First-principles data

Formula & Symmetry & Case & Theory & Remark & Substitution energy [eV] \\
\hline
orthorhombic AlIn$_{2}$N$_{4}$Sc & Amm2 & Ti-on-Sc substitution (Ti$_{Sc}$), 1-in-4 replacement & optB88-vdW & doubtful: it includes the strain energy of another functional's geometry & 0.75 \\
Ag2La4HgSn & Pmmm & Sb substituting for Sn, 1 in 4 & HSE06 hybrid DFT & - & -0.69 \\
B2 AlNi & Pm$\bar{3}$m & In-on-Ni substitution (In$_{Ni}$), 1-in-16 replacement & HSE06 hybrid DFT & doubtful & 2.96 \\
cubic H$_{6}$Rb$_{3}$Rh & Fm$\bar{3}$m & Sr-on-Rb substitution (Sr$_{Rb}$) (6-fold site), 1-in-12 replacement & DFT-LDA & doubtful: it includes the strain energy of another functional's geometry & 0.68 \\
rhombohedral GaMgO$_{4}$Sc & R3m & Ag-on-Mg substitution (Ag$_{Mg}$), 1-in-4 replacement & MACE-MPA-0 (machine-learned potential) & - & 5.98 \\
Mo2VSnS8 & P3m1 & Bi substituting for Mo (site 1 of 2), 1 in 6 & MACE-MPA-0 (machine-learned potential) & doubtful: it includes the strain energy of another functional's geometry & 5.13 \\
trigonal CuPd$_{2}$Y$_{3}$ & P$\bar{3}$m1 & Li-on-Pd substitution (Li$_{Pd}$) (site 3 of 3), 1-in-12 replacement & DFT (PBEsol) & - & 1.75 \\
Ta5Rh & P4/mmm & Sn substituting for Ta (site 2 of 3), 1 in 20 & DFT (PBEsol) & - & -0.12 \\
thortveitite (O$_{7}$Sc$_{2}$Si$_{2}$) & C2/m & vanadium-on-Si substitution, 1-in-8 replacement & r²SCAN+rVV10 & - & 1.87 \\
orthorhombic ordered SrMg$_{0.25}$Zn$_{0.75}$ & Pmm2 & Ca-on-Sr substitution (Ca$_{Sr}$) (next to 7 Zn), 1-in-16 replacement & r2SCAN meta-GGA & - & -0.02 \\
monoclinic BiGdO$_{4}$ & C2/c & Sn-on-Bi substitution (Sn$_{Bi}$), 1-in-4 replacement & HSE06 hybrid DFT & - & -0.53 \\
tetragonal SrTiO3 & I4/mcm & Ce substituting for Ti, 1 in 8 & r2SCAN meta-GGA & - & 1.66 \\
cubic Ag & Fm$\bar{3}$m & In on a lattice site (In$_{Ag}$), 1-in-27 replacement & vdW-DF3-opt1 & doubtful: it includes the strain energy of another functional's geometry & -0.15 \\
Rb2NaHgF6 & Fm-3m & Cd substituting for Hg, 1 in 4 & DFT-LDA & doubtful: it includes the strain energy of another functional's geometry & -1.67 \\
tetragonal AsIn$_{3}$P$_{2}$ & P$\bar{4}$m2 & Sn-on-In substitution (Sn$_{In}$) (site 2 of 3), 1-in-24 replacement & HSE06 hybrid DFT & doubtful: it includes the strain energy of another functional's geometry & 1.38 \\
tetragonal MnNa$_{2}$Se$_{4}$Sn & I$\bar{4}$ & Ga-on-Sn substitution (Ga$_{Sn}$), 1-in-4 replacement & MACE-MPA-0 (machine-learned potential) & - & -0.47 \\